{"formula": "two-atom system of uncharged Zn and Ge in free space", "case": "state: lowest found, energy reference: free atoms", "xc": "scalar-relativistic LDA", "remark": "not checked against measurements", "interatomic potential at 1.2 Å [eV]": 37.74, "interatomic potential at 1.3 Å [eV]": 23.53, "interatomic potential at 1.4 Å [eV]": 14.56, "interatomic potential at 1.5 Å [eV]": 8.775, "interatomic potential at 1.6 Å [eV]": 5.005, "interatomic potential at 1.8 Å [eV]": 0.947}
{"formula": "two-atom system of uncharged Si and Co in free space", "case": "state: lowest found, energy reference: free atoms", "xc": "scalar-relativistic CCSD(T)", "remark": "not checked against measurements; less sure, as one determinant describes the pair poorly", "interatomic potential at 1.8 Å [eV]": -1.405, "interatomic potential at 2 Å [eV]": -2.108}
{"formula": "two-atom system of uncharged N and V in free space", "case": "state: lowest found, energy reference: free atoms", "xc": "scalar-relativistic CCSD(T)", "remark": "not checked against measurements", "interatomic potential at 0.1 Å [eV]": 11621.6, "interatomic potential at 0.125 Å [eV]": 8130.6, "interatomic potential at 0.15 Å [eV]": 5959.3, "interatomic potential at 0.2 Å [eV]": 3455.2, "interatomic potential at 0.25 Å [eV]": 2145.6, "interatomic potential at 0.3 Å [eV]": 1413.9}
{"formula": "two-atom system of uncharged C and Se in free space", "case": "state: lowest found, energy reference: free atoms", "xc": "scalar-relativistic PBE0", "remark": "not checked against measurements", "interatomic potential at 0.125 Å [eV]": 9686.8, "interatomic potential at 0.15 Å [eV]": 6978.4, "interatomic potential at 0.2 Å [eV]": 3981.0, "interatomic potential at 0.25 Å [eV]": 2518.6, "interatomic potential at 0.3 Å [eV]": 1719.6, "interatomic potential at 0.35 Å [eV]": 1202.5}
{"formula": "two-atom system of uncharged K and In in free space", "case": "state: lowest found, energy reference: free atoms", "xc": "scalar-relativistic Hartree-Fock", "remark": "not checked against measurements", "interatomic potential at 0.6 Å [eV]": 982.0, "interatomic potential at 0.7 Å [eV]": 576.4, "interatomic potential at 0.8 Å [eV]": 351.0, "interatomic potential at 0.9 Å [eV]": 225.2, "interatomic potential at 1 Å [eV]": 150.9, "interatomic potential at 1.1 Å [eV]": 104.1}
{"formula": "two-atom system of uncharged Ar and Cu in free space", "case": "state: lowest found, energy reference: free atoms", "xc": "scalar-relativistic CCSD(T)", "remark": "not checked against measurements", "interatomic potential at 1.8 Å [eV]": 2.044, "interatomic potential at 2 Å [eV]": 0.938, "interatomic potential at 2.2 Å [eV]": 0.496, "interatomic potential at 2.4 Å [eV]": 0.295, "interatomic potential at 2.6 Å [eV]": 0.184, "interatomic potential at 2.8 Å [eV]": 0.115}
{"formula": "two-atom system of uncharged Zr and Bi in free space", "case": "state: lowest found, energy reference: free atoms", "xc": "scalar-relativistic r²SCAN", "remark": "not checked against measurements; r2SCAN's free Zr atom has a configuration that isn't the lowest in CCSD(T); lacks spin-orbit coupling, which matters here", "interatomic potential at 1.8 Å [eV]": 12.08, "interatomic potential at 2 Å [eV]": 3.994, "interatomic potential at 2.2 Å [eV]": 0.004, "interatomic potential at 2.4 Å [eV]": -1.645}
{"formula": "two-atom system of uncharged Mg and Zr in free space", "case": "state: lowest found, energy reference: free atoms", "xc": "scalar-relativistic MP2", "remark": "not checked against measurements", "interatomic potential at 2 Å [eV]": 3.420, "interatomic potential at 2.2 Å [eV]": 1.746, "interatomic potential at 2.6 Å [eV]": 0.451}